First-principles data

Within r2SCAN, Ni5Zn (No. 65) (on the lattice of MgNi5) (remark: doubtful) is found to have an orbital moment of the most magnetic element of 0.045 μB.

CoPd2 (No. 71) (+2.25% biaxial strain in the (001) plane) was studied in LDA, where its orbital moment of the most magnetic element equals 0.113 μB, its energy relative to the unstrained cell equals 14.18 meV/atom and its mean in-plane stress, positive in tension equals 7.651 GPa.

Fe7Ni2 (No. 164) was studied in rVV10, where its orbital moment of the most magnetic element equals 0.057 μB, its Poisson's ratio (Hill average) equals 0.319, its longitudinal speed of sound in a polycrystal equals 5.840 km/s, its transverse speed of sound in a polycrystal equals 3.014 km/s and its elastic Debye temperature equals 441.7 K.

Within LDA, Fe3Al2Ga (P-3m1) is found to have an orbital moment of the most magnetic element of 0.038 μB, a Poisson's ratio (Hill average) of 0.271, a longitudinal speed of sound in a polycrystal of 7.050 km/s, a transverse speed of sound in a polycrystal of 3.954 km/s and an elastic Debye temperature of 586.0 K.